Computed values

YScSe3 (space group Pnma), temperature: 300 / r2SCAN meta-GGA / κ_ph ∥ c (300 K, BTE, r2SCAN) 1.55 W m⁻¹ K⁻¹
OsTc7N4 (space group P6_3/mmc) / r2SCAN meta-GGA / volume 11.1 A^3/atom
Li4MoO5 (space group P-1) / r2SCAN meta-GGA / calculated band gap E_g 3.14 eV
bismuth scandium oxide (space group R-3) / r2SCAN meta-GGA / magnetization M 0.00 μB per atom
Hf2TiNb3O9N3 (001) surface (space group P2_1) / r2SCAN meta-GGA / surface energy γ 1.44 J/m^2
silicon ditelluride (space group Pna2_1) / HSE06 hybrid DFT / calculated band gap E_g 1.80 eV
B3P2S (space group R-3m) / HSE06+D3 / magnetization M 0.00 μB per atom
MgS2 (space group Pa-3) / r2SCAN meta-GGA / D_calc 2.58 g/cm^3 / energy relative to competing phases 5 meV atom⁻¹ / E_coh 3.65 eV/atom
KIn3Cl6 (100) surface (space group Pmc2_1) / r²SCAN+rVV10 / VBM depth below vacuum 5.09 eV
TiCo4BeGa2 (space group P4/mmm) / r2SCAN meta-GGA / magnetization M 0.00 μB per atom
Al3S4 (space group Fd-3m), spin-orbit: if heavy / linear response in r²SCAN / electron-phonon coupling constant λ 0.41
LuPt2Ga2 (space group P-3m1) / r2SCAN meta-GGA / bulk modulus 129 GPa